| Compound | Space group | Case | Method | Remark | Result |
|---|---|---|---|---|---|
| zinc-blende InP | F-43m | Si on In's site next to a vacancy of P, charge 0, atom: P with 1 Si at 2.34 Å and 3 In at 2.57 to 2.59 Å, 2.3 Å from the defect | PBEsol ΔSCF on r2SCAN geometries | such values missed their lab check, which had only other elements; one k-point can split like atoms by about 0.3 eV | P 2p binding energy shift with respect to the pristine bulk 0.16 eV |
| CdTe | - | (H_i + P_Te) complex, charge 0, atom: P with 1 H at 1.43 Å and 3 Cd at 2.54 Å, part of the defect | r2SCAN ΔSCF | such values missed their lab check, which had only other elements | P 2p core-level binding energy shift relative to substitutional P on the Te site in charge state -1 1.08 eV; initial-state P 2p binding-energy shift with respect to the P_Te defect with charge -1 0.75 eV; final-state contribution to the P 2p core-level shift relative to P on the Te site in charge state -1 0.33 eV |
| 4H-SiC | P63mc | P on Si's site next to S on C's site, 4H polytype, charge +1, on the Si site with 4 C at 1.88 to 1.89 Å and the C site with 4 Si at 1.88 to 1.90 Å, atom: P with 3 C at 1.81 Å and 3 Si at 2.47 to 2.48 Å, part of the defect | r2SCAN ΔSCF | such values missed their lab check, which had only other elements | P 2p core-level binding energy shift relative to substitutional P on the Si site in charge state +1 -1.75 eV; initial-state P 2p binding-energy shift with respect to the P_Si defect with charge +1 -1.48 eV; final-state contribution to the P 2p core-level shift relative to P on the Si site in charge state +1 -0.27 eV |
| zinc-blende SiGe | F-43m | Ga on Si's site next to P on Ge's site, an ordered alloy, charge 0, atom: P with 3 Si at 2.33 Å and 1 Ga at 2.44 Å, part of the defect | r2SCAN ΔSCF | such values missed their lab check, which had only other elements; one k-point can split like atoms by about 0.3 eV | P 2p core-level binding energy shift relative to substitutional P on the Ge site in charge state +1 -0.67 eV; initial-state P 2p binding-energy shift with respect to the P_Ge defect with charge +1 -0.70 eV; final-state contribution to the P 2p core-level shift relative to P on the Ge site in charge state +1 0.03 eV |